InGaZnO4 quenched into the amorphous state at 3 K ps⁻¹, Ga atom (bonded to 4 O; 3.68 Å from the defect) at an O vacancy holding two H (charge 0; as two H on metals; the missing O was bonded to 2 In, 1 Ga and 1 Zn; nearest metals Ga at 1.7 Å, Zn at 2.0 Å, In at 2.2 Å, In at 2.6 Å and Zn at 3.3 Å)
functional: LAK on r2SCAN geometries
remark: such values missed their lab check; a learned potential made the glass
⁷¹Ga NMR quadrupolar coupling parameter C_Q: -18.0 MHz